PtAgCu5Al (#160), (11-20) facet, 4.2 Å film by DFT-PBEsol -> work function 4.74 eV
WIr3 (#221), (111) facet, 6.7 Å film by DFT-r2SCAN -> work function 5.38 eV
MnFe5Co2 (#35), (010) facet, 5.9 Å film by DFT-PBEsol (remark: doubtful: the cells may be in different spin or electronic states, so their differences needn't come from the stated change) -> work function 5.04 eV
Li2NbF6 (#162), (10-10) facet, 17.1 Å film by DFT-HSE06 (remark: doubtful: a missing or small moment may come from starting with too little spin, or none) -> work function 3.09 eV
Ti3Nb2Al2 (#166), (10-11) facet, 7.6 Å film by SCAN+rVV10 -> work function 3.72 eV
Cu8Si (I4/mmm), (101) surface, 13.1 Å film by DFT-PBEsol -> work function 4.59 eV
Ba2Pt2In (#15), (010) facet, 9.3 Å film by r2SCAN+D3(BJ)-ATM -> work function 2.64 eV
ZnAl3, slab cut parallel to the (110) plane, about 8 Å thick ({100} on the underlying cubic axes), with Ga for the outermost Al by DFT-r2SCAN -> work function 4.59 eV
Nb6FeAs2 (#189), (10-10) facet, 12.2 Å film by DFT-HSE06 -> work function 4.13 eV
Au4Ag (#12), (110) facet, 10.3 Å film by DFT-r2SCAN -> work function 4.83 eV
NiAu2, slab cut parallel to the (001) plane, about 13 Å thick, with Ag for the outermost Au by DFT-PBEsol -> work function 4.27 eV
V2MoPd, slab cut parallel to the (110) plane, about 11 Å thick, with Ni for the outermost Pd by DFT-PBEsol -> work function 4.61 eV